DFT results

According to r²SCAN+rVV10, Ba6Te5S (space group C2/m, monoclinic) has a per-atom electron population of the occupied S(3p) states of 5.5 and a normalized first moment of the occupied S 3p projected density of states about the VBM of -1.34 eV.

At the DFT-r2SCAN level, Y4AsP2S (space group P2/m, monoclinic) shows an elastic constant C46 of 18.9 GPa.

At the r²SCAN+U level, double perovskite Sr2CrTaO6 shows a magnitude of e²qQ/h at the Cr site of 0.178 MHz, a highest zero-field quadrupole resonance frequency of the Cr nuclei of 0.089 MHz, a Vzz(Ta) of -0.09 ×10²¹ V/m², an asymmetry parameter of the electric field gradient at Ta of 0.00, a magnitude of e²qQ/h at the Ta site of 6.91 MHz and a highest zero-field quadrupole resonance frequency of the Ta nuclei of 1.48 MHz.

At the r²SCAN+rVV10 level, Rb4Y3HfS8 (rubidium yttrium hafnium sulfide) (space group R-3m, rhombohedral) shows a D(EF) with spin-orbit interaction of 0.30 per eV per atom and an atomisation energy per atom including spin-orbit effects of 4.97 eV atom⁻¹.